DFT results

Crystal  Symmetry  Functional  Mean imaginary part of the interband dielectric function from 800 to 2500 nm
AlAu5Cu  Cmcm  r²SCAN  49
ZrNiPtZn  I-4m2  r²SCAN  36
GaCr8Ta3  P3m1  r²SCAN  54
Ba2BiSb2  P4/mbm  r2SCAN+rVV10  21
Ga9Sc2Y  P4/mmm  r²SCAN  29
Sn7Hf10  P-31m  r²SCAN  30
SnMg2Ag3S6  C2/m  r²SCAN  2.7
Nb3Rh4Zn  Pmma  r²SCAN  66
ZrIrSn  P-62m  r²SCAN  14
NbRuPt2  P4/mmm  r²SCAN  41
Rh5ScY4  P4/mmm  r²SCAN  33
Ir2CoLuB2  Cmmm  r²SCAN  32
CuRh2Mg  P4/mmm  r²SCAN  40
Ta2Si  Pnma  r²SCAN  39
La2Ru4Ge3P  P4mm  r²SCAN  20
ordered Cu4Se1.5S1.5  R-3m  r²SCAN  34
Sn2ZnCa2  C2/m  r²SCAN  17
Zr3Cu4Si6  I4/mmm  r²SCAN  36
Cu9Mn3Nd2P7  P-6  r²SCAN  18
AuCrTi2  P4/mmm  r²SCAN  29
InY4Si3  Pmm2  r²SCAN  19
InY4C2S  P-6m2  r²SCAN  12
PdCo7  P-6m2  r²SCAN  36
ordered MoAs0.5P0.5  Imm2  r²SCAN  22